crystal, symmetry, method, remark, result
YPbO2Cl, I4mm, HSE06 with spin-orbit coupling, -, difference between the minimum direct gap and the fundamental gap (HSE06+SOC) 0.13 eV; valence-band-edge valley splitting calculated with HSE06 22 meV
rutile GeO2, P42/mnm, r2SCAN, -, average LO phonon energy 87 meV
ordered K0.25Na0.75H, Pm-3m, rev-vdW-DF2, -, computed band gap 2.99 eV
ErAlWO6, P312, HSE06, 4f levels left out, computed band gap 4.73 eV
PbLiSb, P4_2/mmc, r2SCAN, -, magnetic moment 0.00 Bohr magnetons per atom
BSCl, P2_1/c, r²SCAN+rVV10, -, magnetic moment 0.00 Bohr magnetons per atom
ZnTl2GeSe4, I-42m, HSE06, -, computed band gap 0.92 eV
In4K, I4/mmm, r2SCAN, -, volume 30.0 Å³ per atom
V2Ta2PbO11, Cm, r2SCAN, -, magnetic moment 0.00 Bohr magnetons per atom
CuBaTe2, P4/nmm, r²SCAN+rVV10, -, volume 30.4 Å³ per atom
Pb2TlS2Br, C2/m, r²SCAN+rVV10, -, lowest zone-centre optical mode frequency 26 cm⁻¹; ω_max(Γ) with LO–TO splitting 261 cm⁻¹
MgHgPO4, P-1, QSGW with the vertex, -, "bandgap E_g (QSGW + vertex) 5.46 eV; minimum vertical gap E_g,dir at the vertex-corrected QSGW level 5.55 eV"
ScRh3B2, C2/c, r2SCAN, -, formation energy from the elements -0.72 eV per atom
Hf2Te3I, P3m1, rev-vdW-DF2, -, mass per unit volume 7.97 g/cm^3; E_hull (compound itself excluded from the hull) 40 meV atom⁻¹; D(E_F) 0.45 per eV per atom
FeCoAs, P-62m, "r²SCAN, from the Fermi surface", -, ⟨ħω_p⟩ 1.09 eV
WNbB2, Amm2, isotropic Eliashberg theory in PBEsol, -, superconducting T_c within the isotropic approximation to Eliashberg theory 2.6 K
IrRh4Sr2B4, Fmmm, r²SCAN with the coupling to phonons, -, r2SCAN Sommerfeld coefficient 16.97 mJ/(mol K²)
PdK2IF3, Amm2, r2SCAN, -, volume 21.5 Å³ per atom
SnHgSr, P6_3mc, r²SCANh, -, volume 28.9 Å³ per atom
Ta4In7F24, P-1, r2SCAN, -, formation energy from the elements -2.83 eV per atom
TbTe, Fm-3m, PBE, 4f levels left out, computed band gap 0.00 eV
KAu4In6, P-6m2, r2SCAN, -, formation energy from the elements -0.34 eV per atom
FeCaLiAs2, P2_1/c, r2SCAN, -, formation energy from the elements -0.81 eV per atom
ordered Ba0.5Sr0.5Cu2O2, I-4m2, HISS, -, computed E_g (HISS) 3.39 eV; computed HISS minimum direct gap minus fundamental gap 0.13 eV
Cs2KBiBr6, P21/c, HSE06, -, computed lowest direct bandgap 4.36 eV; computed band gap including spin-orbit coupling 3.32 eV
AlPS4 (aluminum thiophosphate), P-42c, r2SCAN, -, electron DOS mass 0.82 m0; lowest eigenvalue of the electron effective-mass tensor at the r2SCAN level 0.73 m0; electron effective mass in the heaviest direction 1.13 m0; energy separation to the next conduction band at the CBM 0.75 eV; density of states effective mass of holes m_dh 3.17 m0; hole effective mass in the lightest direction 1.47 m0
TaO(PO4), Pnma, "an independent-particle absorption spectrum (r²SCAN, shifted to HSE06's gap)", -, Δn at 589 nm 0.059; refractive index at a wavelength of 589 nm 1.83; computed blueshift of the optical absorption onset from the electronic band gap 0.04 eV
AgYS2, I4_1/amd, "a calculation of effective masses (r²SCAN on HSE06's structure, without spin-orbit coupling)", -, hole effective mass in the lightest direction 0.43 m0; highest hole effective mass in any crystal direction 3.13 m0; energy separation to the next band at the valence band maximum 0.00 eV; minimum CB to CB+1 separation ΔE_min around the CBM 0.39 eV; minimum splitting between the top two valence bands near the VBM 0.00 eV
Ti3O2S4, C2/m, "r²SCAN, of the electrons alone, at long wavelengths", -, refr. index 3.176; birefringence magnitude 1.474
LiTe, Cmcm, r²SCAN+rVV10, -, formation energy from the elements -0.72 eV per atom
InAgCs2P2, Ibam, r²SCAN+rVV10, -, formation energy from the elements -0.46 eV per atom
Tc3C, R-3m, r2SCAN, -, magnetic moment 0.00 Bohr magnetons per atom